formula, case, theory, remark, atoms-in-molecules (AIM) charge on N in the ground state [e], q_Bader(N) with the core hole (hole charge included) [e]
(0001)-oriented β-Si3N4 with surface concentrations of 6.0 × 10¹⁴ NH2/cm² and 6.0 × 10¹⁴ NH/cm², "surface N atom (bonded to 2 H and Si, and to Zr of the adsorbate; 0.2 Å above the adsorbate-free surface's top heavy atom) beside the adsorbed product of the step N-H* + Zr(NMe2)4 → N-Zr(NMe2)3* + HNMe2, adsorbate coverage of 0.67 per nm²", r²SCAN on r²SCAN+rVV10 geometries, the product may have lower forms, -1.62, -1.44